When MgHgS2 (Pmc21) is calculated with r2SCANh, the calculated smallest direct gap is 2.203 eV.
When davemaoite (CaSiO3) (Pm-3m, no. 221) (+4.5% biaxial strain in the (110) plane) is calculated with WC, the calculated smallest direct gap is 3.509 eV.
We ran TASK on Tl2ICl (Amm2) (-0.5% biaxial strain in the (001) plane) and found that its calculated smallest direct gap is 3.275 eV.
We ran DFT (r2SCAN) on Hf2PbSiO8 (Cmm2) and found that its calculated smallest direct gap is 1.805 eV.